Calculated properties

[r2SCAN] filled beta-Mn-type Mo3Pt2N, neutral nitrogen monovacancy (V_N): change in net spin moment caused by a single vacancy = 0.00 μB
[r2SCAN] ThRh2In2 (Cmc21), neutral Th vacancy: change in net spin moment caused by a single vacancy = 0.00 μB
[r2SCAN] Ga2 P1 Sb1 (I-42d, #122), neutral gallium monovacancy (V_Ga): change in net spin moment caused by a single vacancy = 0.00 μB
[r2SCAN+rVV10] Zn2GeTe4 (I-42m), neutral Ge vacancy: change in net spin moment caused by a single vacancy = 0.00 μB